{"formula": "V-Cr-Mo compound VCr4Mo2", "sg": "C2/m", "xc": "PBEsol", "average distance d_avg from Cr to the 8 nearest atoms [angstrom]": 2.535}
{"formula": "Cr-Fe-Al compound Cr4FeAl6", "sg": "Immm", "xc": "PBEsol", "remark": "not the ground state", "average distance d_avg from Cr to the 8 nearest atoms [angstrom]": 2.584}